DFT results

formula & space group & case & functional & remark & result \\
\hline
gallium arsenide (GaAs) & F-43m, cubic & recoil event initiated on the arsenic sublattice, primary knock-on atom with 4 bonds to Ga, given 22.6 eV of kinetic energy along [-0.2 -1 -0.57], 29° from head-on with a bonded neighbor, aimed 1.2 Å wide of the Ga atom 2.1 Å ahead, one 144-atom simulation at 0 K & r2SCAN & not checked against measurements & potential energy over the perfect crystal's (at the trajectory's highest frame) 18.44 eV \\
silicon carbide (SiC) & F-43m, cubic & recoil event initiated on the carbon sublattice, E_PKA = 20.6 eV, single run, coordination 4 Si, 184-atom box, 0 K, recoil angle ≈3° to [111] and 68° to a PKA-to-neighbor bond vector, impact parameter b = 1.6 Å for Si 3.2 Å ahead & r2SCAN molecular dynamics & - & potential energy over the perfect crystal's (at 24.14 fs) 15.85 eV; potential energy over the perfect crystal's (at 36.26 fs) 15.95 eV; potential energy over the perfect crystal's (at 53.8 fs) 17.49 eV; potential energy over the perfect crystal's (at 81.77 fs) 16.47 eV; potential energy over the perfect crystal's (at 120.54 fs) 15.33 eV; potential energy over the perfect crystal's (at 182 fs) 12.82 eV \\
Al2O3 & - & recoiling O atom, corundum structure, bonded to 4 Al, 190-atom cell at 0 K, kicked along [-0.57 1 -0.43 -0.25], 48° from pointing at a bonded neighbour, on a line that passes 1.1 Å from the O atom 4.5 Å ahead, one trajectory after a recoil of 32.6 eV & r2SCAN & not checked against measurements & potential energy over the perfect crystal's (at the trajectory's highest frame) 24.04 eV \\
silicon nitride (Si3N4) & - & recoil event initiated on the silicon sublattice, β-Si3N4 prototype, PKA CN = 4 (N), N = 182 atoms, T = 0 K, v0 at ≈3° to [-1010] and 55° to a PKA→neighbor bond, impact parameter b = 0.9 Å for N 3.2 Å downrange, E_PKA = 74 eV, single run & PBEsol on r2SCAN geometries & not checked against measurements & potential energy over the perfect crystal's (at the trajectory's highest frame) 50.89 eV \\
AlN & P63mc & recoiling N atom, wurtzite structure, bonded to 4 Al, 192-atom cell at 0 K, kicked along [0.45 -1 0.55 0.56], 32° from pointing at a bonded neighbour, on a line that passes 1.0 Å from the Al atom 1.6 Å ahead, one trajectory after a recoil of 22.6 eV & r2SCAN molecular dynamics & - & potential energy over the perfect crystal's (at 2.55 fs) 2.59 eV; potential energy over the perfect crystal's (at 3.84 fs) 5.93 eV; potential energy over the perfect crystal's (at 5.17 fs) 9.31 eV; potential energy over the perfect crystal's (at 8.28 fs) 9.01 eV; potential energy over the perfect crystal's (at 12.12 fs) 10.65 eV; potential energy over the perfect crystal's (at 17.6 fs) 14.17 eV \\
hafnium oxide (HfO2) & - & recoil event initiated on the oxygen sublattice, monoclinic baddeleyite structure, axes a < b < c, β = 99°, bonded to 4 Hf, 192-atom cell at 0 K, kicked along [0.17 -1 0.28], 30° from pointing at a bonded neighbour, on a line that passes 1.1 Å from the Hf atom 1.9 Å ahead, one trajectory after a recoil of 35.7 eV & r2SCAN molecular dynamics & - & potential energy over the perfect crystal's (at 27.34 fs) 21.34 eV; potential energy over the perfect crystal's (at 41.64 fs) 20.14 eV; potential energy over the perfect crystal's (at 61.53 fs) 21.39 eV; potential energy over the perfect crystal's (at 93.53 fs) 24.08 eV; potential energy over the perfect crystal's (at 139.62 fs) 19.47 eV; potential energy over the perfect crystal's (at 208.91 fs) 18.54 eV \\
SiGe & F-43m, cubic & recoil event initiated on the silicon sublattice, 11.9 eV transferred to an atom coordinated to 4 Ge, single event, 144 atoms per cell, 0 K, initial momentum along [0.27 -0.77 1], 48° off the direction to a bonded atom, Si lying 3.8 Å downrange at a lateral offset of 1.0 Å & r2SCAN & not checked against measurements & potential energy over the perfect crystal's (at the trajectory's highest frame) 10.10 eV \\
silicon (Si) & Fd-3m, cubic & recoil event initiated on the silicon sublattice, primary knock-on atom with 4 bonds to Si, given 35.7 eV of kinetic energy along [-1 -0.52 -0.09], 43° from head-on with a bonded neighbor, aimed 1.2 Å wide of the Si atom 3.7 Å ahead, one 144-atom simulation at 0 K & r2SCAN & not checked against measurements & potential energy over the perfect crystal's (at the trajectory's highest frame) 25.71 eV \\
MgO & Fm-3m & recoiling Mg atom, bonded to 6 O, 184-atom cell at 0 K, kicked about 3° off [110], 43° from pointing at a bonded neighbour, on a line that passes 0.1 Å from the Mg atom 3.0 Å ahead, one trajectory after a recoil of 35.7 eV & HSE06 on r2SCAN geometries & not checked against measurements & potential energy over the perfect crystal's (at the trajectory's highest frame) 22.15 eV \\
germanium (Ge) & Fd-3m, cubic & recoil event initiated on the germanium sublattice, primary knock-on atom with 4 bonds to Ge, given 27.1 eV of kinetic energy along [0.69 1 -0.38], 54° from head-on with a bonded neighbor, aimed 1.3 Å wide of the Ge atom 4.5 Å ahead, one 144-atom simulation at 0 K & HSE06 on r2SCAN geometries & not checked against measurements & potential energy over the perfect crystal's (at the trajectory's highest frame) 21.45 eV \\
molybdenum disulfide (MoS2) & - & recoil event initiated on the sulfur sublattice, polytype 2H, knock-on atom with 3 bonds to Mo, 150-atom box at 0 K, r2SCAN+rVV10 cell parameters, knock-on direction roughly 3° from [000-1] and 128° away from heading toward a bonded neighbor, Mo atom 4.7 Å ahead lying 0.2 Å off the launch axis, initial kinetic energy 8.29 eV, one simulation & r2SCAN molecular dynamics & - & potential energy over the perfect crystal's (at 39.35 fs) 7.28 eV; potential energy over the perfect crystal's (at 60.58 fs) 7.54 eV; potential energy over the perfect crystal's (at 87.12 fs) 6.97 eV; potential energy over the perfect crystal's (at 134.9 fs) 7.43 eV; potential energy over the perfect crystal's (at 198.6 fs) 7.06 eV; potential energy over the perfect crystal's (at 294.15 fs) 6.80 eV \\
silica (SiO2) & - & recoil event initiated on the oxygen sublattice, α-quartz type, 2-fold Si coordination, 180 atoms per supercell, 0 K, a single 20.6 eV knock-on event about 3° off [000-1], at 45° to the vector to a bonded atom, aimed 1.2 Å wide of the Si atom 1.1 Å downrange & PBEsol on r2SCAN geometries & not checked against measurements & potential energy over the perfect crystal's (at the trajectory's highest frame) 15.13 eV \\
disilicon dinitride oxide (Si2N2O) & - & recoil event initiated on the nitrogen sublattice, sinoite-type, a > b > c, coordinated by 3 Si, 200-atom cell, T = 0 K, initial velocity along [0.34 0.45 -1], 51° from a bond vector toward a neighbor, aimed to miss the Si atom 1.1 Å ahead by 1.3 Å, one run at a recoil energy of 17.2 eV & r2SCAN & not checked against measurements & potential energy over the perfect crystal's (at the trajectory's highest frame) 15.00 eV \\
carbon (C) & Fd-3m, cubic & recoil event initiated on the carbon sublattice, primary knock-on atom with 4 bonds to C, given 56.3 eV of kinetic energy along [-1 -0.48 0.9], 16° from head-on with a bonded neighbor, aimed 0.4 Å wide of the C atom 1.5 Å ahead, one 184-atom simulation at 0 K & r2SCAN molecular dynamics & - & potential energy over the perfect crystal's (at 24.69 fs) 44.15 eV; potential energy over the perfect crystal's (at 35.97 fs) 45.01 eV; potential energy over the perfect crystal's (at 53.67 fs) 41.84 eV; potential energy over the perfect crystal's (at 79.98 fs) 34.43 eV; potential energy over the perfect crystal's (at 121.56 fs) 34.20 eV; potential energy over the perfect crystal's (at 180.85 fs) 27.41 eV \\